First-principles data

PBEsol+D3(BJ) run on Al4Np (Imma, #74) (remark: not the ground state; doubtful: it includes the strain energy of another functional's geometry) finished: enthalpy of formation = 0.12 eV atom⁻¹